Computed values

With r2SCAN ΔSCF on r2SCAN+rVV10 geometries, we obtain for an F atom (in F3S; bonded to S; one of 3 alike) of reacted SF4 (split into F3S (on Ru) and F (on Ru)) on O-precovered Ru(0001) (0.25 ML, hcp sites, 2×2) (θ = 0.99 nm⁻²) (remark: its lab check passed, but had no case like this; other products may be lower) a F 1s BE (vs. EF, one-point calibration to experiment) of 686.09 eV.
With PBEsol ΔSCF on r2SCAN+rVV10 geometries, we obtain for a C atom (in C3H9Si; bonded to 3 H and Si; one of 3 alike) of reacted SiMe3Cl (split into C3H9Si (on O) and Cl (on Hf)) on OH-terminated m-HfO2(-111) (terminal OH: 2.3 nm⁻², bridging OH: 2.3 nm⁻²) (θ = 0.76 nm⁻²) (remark: its lab check passed, but had no case like this; other products may be lower) a C 1s core-electron binding energy (CEBE) from the adsorbate-free substrate's vacuum level on a scale anchored to one measured line of 289.31 eV.
With PBEsol ΔSCF on r2SCAN+rVV10 geometries, we obtain for a C atom (in a molecule with no bond to the surface; bonded to 3 H and C; 1.4 Å below the adsorbate-free surface's top heavy atom) of intact adsorbed acetylacetone (enol) on (101) face of alpha-cristobalite SiO2 with 2.4 O-bound trimethylsilyl groups and 2.4 OH groups per square nanometre (θ = 0.61 nm⁻²) (remark: its lab check passed, but had no case like this; one of several forms of this termination; at best metastable, as a reacted form is lower) a C 1s core-electron binding energy (CEBE) from the adsorbate-free substrate's vacuum level on a scale anchored to one measured line of 289.66 eV.
With DD-PBE0 on HSE06 geometries, we obtain for a carbon substitutional on oxygen in monoclinic Ga2O3 (charge +3, spin 1/2, on the O site with 3 Ga at a mean 1.91 Å, about C1 symmetry, nucleus: Ga with 5 O at 1.90 to 2.01 Å, 3.41 Å from the atom with the most spin) (remark: this charge is never the stable one; the isotropic part lacks core polarization) a Fermi contact term for ⁶⁹Ga of 16.0 MHz and an anisotropic part (A∥ − a_iso)/2 of the ⁶⁹Ga hyperfine interaction of 1.63 MHz.
Calculations on the reaction MoCl5 → MoCl4* + Cl* at a full inhibitor layer of trimethoxy(propyl)silane (bound by Si(nPr)(OMe)3 → SiC5H13O2* + CH2O* + ½ H2; 2.0 per nm²), less one molecule per cell, on clean molybdenum (110) surface (surface cell area 1.54 nm²) with rev-vdW-DF2//r2SCAN+rVV10 (remark: not checked against measurements; its electronic state is in doubt) yield a ΔE‡ relative to the separated reactants of -6.37 eV, an energy barrier with respect to the adsorbed state of 0.38 eV and an energy of the adsorbed products relative to the separated reactants of -6.60 eV.
With r2SCAN+rVV10//rev-vdW-DF2, we obtain for BC* → B* + C* on Al3Ti(110) (Al-terminated) (remark: the same calculation in rev-vdW-DF2 missed its lab check; the saddle has no imaginary mode on a rigid slab; the surface itself rearranges) an activation energy from the adsorbed reactant of 2.21 eV.
With HSE06, we obtain for O vacancy near the amorphous ZrO2/amorphous SiO2 interface (0.3 Å into the amorphous ZrO2 from interface 1, total charge +2, reaction: H in the O vacancy + H on a nearby anion → the vacancy + H2) (remark: one path at one site in one model; not checked against measurements) a reverse activation energy of 1.59 eV.
With transition-state theory on ωB97M(2)//PBE0-D3(BJ) with Lindemann falloff, we obtain for the gas-phase reaction SiCl3CH2CHCH2 → CH2CHCH2Cl + SiCl2 (remark: the same calculation in ωB97M-V missed its lab check on main-group rates) a log10 of the first-order rate constant in s⁻¹ at 300 °C under 100 Pa of N2 of -18.1.
With RPBE, we obtain for Si2H6 on clean Cu(111) (1.14 intact molecules per nm²) (remark: partly dissociated, with a bond stretched by over 18%; at best metastable, as a reacted form is lower in r2SCAN+rVV10) a length of the shortest adsorbate-to-surface Si-Cu bond of 2.39 Å.
With r2SCAN+rVV10, we obtain for a free-standing (111) film of 2 cation layers cut from polar orthorhombic (Pca21) ZrO2 (polar axis c, bare) (remark: not checked against measurements) an average metal–oxygen bond distance for O bonded to 2 cations at the negatively poled surface of 1.99 Å, an average Bader charge of 2-fold cation-coordinated oxygen at the negatively polarized surface of -1.24 e, an average metal–oxygen bond distance for O bonded to 3 cations at the negatively poled surface of 2.13 Å, an average Bader charge of 3-fold cation-coordinated oxygen at the negatively polarized surface of -1.33 e, an average metal–oxygen bond distance for O bonded to 4 cations at the negatively poled surface of 2.21 Å and an average Bader charge of 4-fold cation-coordinated oxygen at the negatively polarized surface of -1.34 e.
With r2SCAN+rVV10, we obtain for ZrO2:Ge (6.25 cat%) in the monoclinic P21/c phase (epitaxially strained to the (001) plane of the polar phase at 0% biaxial strain, in its own lowest-energy orientation, single Zr30Ge2O64 SQS) an average Bader charge of Ge of 2.50 e, an average Bader charge of Zr of 2.68 e and an average Bader charge of O of -1.33 e.
With r2SCAN+rVV10//rev-vdW-DF2, we obtain for CHCHC* → CHC* + CH* on Ir(211) (remark: the same calculation in rev-vdW-DF2 missed its lab check) an activation energy from the adsorbed reactant of 1.37 eV.